Computed values

alpha-Al2O3 (R-3c, rhombohedral), Ca-Si pair (Ca_{Al}–Si_{Al}), charge -1, spin 1/2, about C1 symmetry, nucleus: Ca with 6 O at 2.06 to 2.29 Å, part of the defect, 3.1 Å from the atom with the most spin; DD-PBE0 on HSE06 geometries (remark: this charge is never the stable one; the isotropic part lacks core polarization); isotropic ⁴³Ca hyperfine coupling a -0.02 MHz; axial ⁴³Ca hyperfine coupling b (A∥ = a + 2b) -0.10 MHz
adsorbate-free W (110) facet, C atom (bonded to 3 H and Al) of intact adsorbed AlMe2Cl, at a coverage of 0.88/nm²; PBEsol ΔSCF on r2SCAN+rVV10 geometries (remark: its lab check passed, but had no case like this; at best metastable, as a reacted form is lower); core-level C 1s binding energy (from the Fermi level, calibrated to one measured line) 283.22 eV
amorphous mixed oxide of indium, gallium and zinc in the atomic proportions 2:3:1, O atom (bonded to 3 In and 1 Ga; 3.38 Å from the defect) at interstitial H (charge -1; as a hydroxyl; nearest metals Ga at 2.5 Å, In at 2.7 Å, In at 2.8 Å, In at 3.0 Å and Ga at 3.0 Å); LAK on r2SCAN geometries (remark: such values missed their lab check; a learned potential made the glass; it may ionize in a larger cell; metals trap two of the electrons, and in HSE06 such forms are almost never as stable as charge +1); quadrupole coupling C_Q of ¹⁷O -3.21 MHz
hexagonal La2O3 (P-3m1), C on O's site, net spin 0 μB at charge +6 and 1 μB at charge +5, in a metastable form at charge +6; DD-r2SCAN (remark: one charge is never the lowest (negative U); an unsure charge correction); mass-weighted displacement ΔQ between the charge states (+6/+5) 3.15 amu^½ Å; largest displacement of an atom between the charge states (+6/+5) 0.38 Å
hydrolysis of the Si–H bond of the silicon cluster model Si(SiH3)3-H in water, direct mechanism in pure water, no adduct, 2 extra explicit H2O; PBE0-D3(BJ)/SMD//B3LYP-D4 (remark: this method missed its lab check); Gibbs energy of the reactant complex relative to the separated reactants (25 °C) 23.8 kJ/mol; Gibbs energy of the transition state relative to the separated reactants (Si-O forms, Si-H breaks and 3 H transfers, 25 °C) 142.4 kJ/mol; Gibbs energy of the product complex relative to the separated reactants (25 °C) -15.3 kJ/mol
amorphous In-Ga-Zn oxide (In:Ga:Zn = 1:2:1), O atom (bonded to 1 In, 1 Ga and 1 Zn; 3.04 Å from the defect) at an O vacancy holding one H (charge +1; as H on metal; the missing O was bonded to 1 In and 2 Ga; nearest metals Ga at 1.9 Å, In at 2.1 Å, Ga at 2.4 Å, Zn at 2.8 Å and In at 3.6 Å); LAK on r2SCAN geometries (remark: such values missed their lab check; a learned potential made the glass); quadrupole coupling C_Q of ¹⁷O 5.67 MHz
second intermediate in the aqueous cleavage of the B-N bond of B(NH2)(OH)-NHB(NH2)2 (a cluster model of boron nitride) by HF, 3 further explicit waters, etchant at 1 mol/L, associative path; at this point: adduct; B3LYP-D4/C-PCM; B-N distance (bond to the leaving group) 1.593 Å; B-F distance (new bond) 1.420 Å; angle between the new bond and the bond to the leaving group 108 degrees
product complex of the gas-phase abstraction Rh(Me-amd)(CO)2 + O → Rh(CH3NC(CH3)NCH2)(CO)2 + OH, triplet; Me-amd: N,N'-dimethylacetamidinate; PW6B95-D3(BJ)//ωB97X-D3(BJ) (remark: not checked against measurements); enthalpy at 298 K relative to the separated reactants -180.9 kJ/mol
a single Cr adatom at a B step (with a triangular microfacet) of Pt(111); transition-state theory on PBEsol (remark: the same calculation in r2SCAN+rVV10 missed its lab check on barriers); rate per path of hopping on the terrace (25 °C) 3.1e+09 s⁻¹; rate per path of hopping on the terrace (100 °C) 1.2e+10 s⁻¹; rate per path of hopping on the terrace (250 °C) 5.7e+10 s⁻¹; rate per path of hopping on the terrace (400 °C) 1.4e+11 s⁻¹
Si0.5Ge0.5(100) passivated with OH on the Si end and H on the Ge end of every dimer, switching sides from one dimer to the next in the row, C atom (in C5H13AlO; bonded to H, O and 2 C) of reacted AlMe2(OiPr) (turned into C5H14AlO2 (with OH from the slab, on Si)), at a coverage of 0.82/nm²; PBEsol ΔSCF on r2SCAN+rVV10 geometries (remark: its lab check passed, but had no case like this; one random arrangement of the alloy; other products may be lower; less sure, as electrons probably drifted into a level that the hole pulls down); core-level C 1s binding energy (from the vacuum level of the adsorbate-free surface, calibrated to one measured line) 290.95 eV
amorphous indium-gallium oxide (1:5 In:Ga), O atom (of a hydroxyl; neighbours Ga at 1.91 Å (which has 4 O), Ga at 1.95 Å (5 O); H at 0.992 Å; 0.99 Å from the defect) at interstitial H (charge +1; as a hydroxyl; nearest metals Ga at 2.3 Å, Ga at 2.5 Å, Ga at 2.6 Å, Ga at 2.7 Å and Ga at 2.9 Å); r²SCAN (remark: not checked against measurements; a learned potential made the glass; without the cell's charged background, about 0.2 eV higher per unit of positive charge; with the core hole its sign may differ); initial-state O 1s binding-energy shift (relative to its element's mean in the defect-free film) 1.08 eV; initial-state O 1s binding-energy shift (relative to the same atom without the defect) 1.14 eV
amorphous HfO2 surface with 6.7 OH groups per nm², band of the bend of OH bonded to two Hf (the 2nd highest in wavenumber of 6 such; 2 modes per cell), in-plane cell area of 1.2 nm²; PBEsol (remark: not checked against measurements; one small patch, and a learned potential made the glass); infrared intensity (per cell, field normal to the surface) 13 km/mol
MoC (P-6m2), dissolved V, rich limits set by the pure elements or spontaneous vacancies, ignoring other compounds; r²SCAN (remark: not checked against measurements); equilibrium activation energy of diffusion as an interstitial, from its most stable site (Mo-rich) 8.18 eV; equilibrium activation energy of diffusion as an interstitial, from its most stable site (C-rich) 8.61 eV
ZnTe, Ge replacing Te, charge state -2, free-carrier scattering neglected, defect concentration 1 × 10²⁰ cm⁻³; HSE06 (partly with r2SCAN force constants) + T-matrix and Boltzmann transport (remark: the same calculation in r2SCAN missed its lab check on dopants that give free carriers; the defect's scattering is probably a little low; the change in the bonds probably reaches beyond the atoms calculated); mean phonon-defect scattering rate (0.5 THz) 0.049 ns⁻¹; mean phonon-defect scattering rate (1 THz) 1.3 ns⁻¹; mean phonon-defect scattering rate (1.5 THz) 44 ns⁻¹; mean phonon-defect scattering rate (2 THz) 31 ns⁻¹
the aqueous oxidation of the Ge-Ge bond of Ge(OGeH3)2(GeH3)-GeH3 (a cluster model of germanium under its native oxide) by peracetic acid, 3 further explicit waters, etchant at 1 mol/L, multistep oxidation; r2SCAN-D4/SMD//B3LYP-D4 (remark: this method missed its lab check); Gibbs energy of the reactant complex relative to the separated reactants (25 °C) 10.9 kJ/mol; Gibbs energy of the first transition state relative to the separated reactants (Ge-O forms and 4 H transfers, 25 °C) 58.6 kJ/mol; Gibbs energy of the intermediate relative to the separated reactants (adduct, 25 °C) 31.5 kJ/mol; Gibbs energy of the second transition state relative to the separated reactants (2 Ge-O bonds form, Ge-Ge breaks and O-O breaks, 25 °C) 54.4 kJ/mol; Gibbs energy of the product complex relative to the separated reactants (25 °C) -360.1 kJ/mol
(101) surface of α-cristobalite SiO2 with 4.9 Q³ silanols/nm², band of the O-H stretch of weakly hydrogen-bonded OH bonded to Si (the higher in wavenumber of 2 such; 2 modes per cell) at the reacting site before the step O-SiMe3* + ZrCl4 → O-ZrCl3* + SiMe3Cl (earlier: SiMe3(NMe2) binds at O-H and loses NMe2 as HNMe2), in-plane cell area of 1.6 nm²; PBEsol (remark: not checked against measurements; rough, from few k-points); infrared intensity (per cell, summed over both in-plane directions) 880 km/mol
gas-phase reaction Ta(CH3O)4(NH2) + NH3 → Ta(CH3O)3(NH2)2 + CH3OH; r2SCAN-D4//ωB97X-D3(BJ) (remark: the same calculation in ωB97M-V missed its lab check on activation energies; the saddle lies below the separated products); activation enthalpy at 298 K (from separated reactants, singlet path) 8.3 kJ/mol
4H-SiC (P63mc), As on Si's site next to interstitial H, on the quasi-cubic site of Si, net spin 1 μB at charge +1 and 0 μB at charge 0, in a metastable form at charge +1; HSE06 (remark: one charge is never the lowest (negative U)); transition level above valence band (+1/0) 0.64 eV; transition level below conduction band (+1/0) 2.50 eV
cadmium-doped AlAs (F-43m) with a dopant concentration of 3.4×10²⁰ atoms/cm³ (1.56% of the aluminum replaced), neutral dopants in a periodic supercell, undoped r2SCAN lattice parameters; r²SCAN (remark: not checked against measurements); mean linear lattice strain if the cell were freed 0.106 %; linear lattice strain per dopant density 3.11 Å³; calculated change in the band gap from the dopants' lattice strain alone 0.005 eV
bixbyite Y2O3, Zn replacing Y, charge +1, spin 1, on the Y site with 6 O at a mean 2.28 Å, about C2 symmetry, nucleus: Y with 6 O at 2.21 to 2.34 Å, 2.34 Å from the atom with the most spin, mean of 2 alike; PBEsol on HSE06 geometries (remark: a lower, rearranged state exists; the isotropic part lacks core polarization); isotropic ⁸⁹Y hyperfine coupling a 2.34 MHz; axial ⁸⁹Y hyperfine coupling b (A∥ = a + 2b) -0.06 MHz
O vacancy with added N near the amorphous SiO2/amorphous InGaZnO4 interface, z = 6.3 Å into amorphous InGaZnO4, with z = 0 at interface 2; r²SCAN (remark: one site in one model; an unsure charge correction; a lower structure may be missing; includes a wider rearrangement of the stack; its depth differs with its charge; not checked against measurements); passivation reaction energy (negative if exothermic) exchanging atoms with N2 molecules (Fermi level at mid-gap of amorphous InGaZnO4) 1.93 eV; passivation reaction energy (negative if exothermic) from NH3, releasing 3/2 H2 (Fermi level at mid-gap of amorphous InGaZnO4) 2.92 eV
β-Si3N4(0001) with 6.0 NH2 and 6.0 NH per nm², reaction N-H* + Al(OiPr)3 → N-Al(OiPr)2* + iPrOH (first ligand exchange), 1.50 nm² cell; HSE06-D3(BJ)//r2SCAN+rVV10 (remark: not checked against measurements); adsorption energy before reaction (negative if bound) -2.42 eV; reaction energy (from the separated reactants to the separated products) -0.17 eV; reaction energy (from the separated reactants to the separated products, at the best site found) -1.34 eV; reaction energy (from the separated reactants to the adsorbed products, before desorption) -1.65 eV; desorption energy of the gaseous product 1.48 eV
reaction Cu(hfac)(cod)* + H* → Cu(cod)* + Hhfac* on Al/Cu-terminated η2-CuAl(001) (axes b < c < a), Hhfac: hexafluoroacetylacetone (enol), cod: 1,5-cyclooctadiene, hfac: hexafluoroacetylacetonate; harmonic transition-state theory on RPBE//rev-vdW-DF2 (remark: a lower path, on which other bonds change too, may exist; the path's real top is probably higher; probably too high; only an estimate, as no saddle converged); log10 of the backward rate constant in s⁻¹ (300 °C, per site at unit coverages) 1.9
monoclinic (P21/c) ZrO2 with V on 6.25% of the cation sites and N on 3.12% of the anion sites, stress-free, one quasi-random Zr30V2O62N2 cell; r²SCAN (remark: not checked against measurements); shortest edge of the pseudocubic cell 5.152 Å; middle edge of the pseudocubic cell 5.190 Å; longest edge of the pseudocubic cell 5.334 Å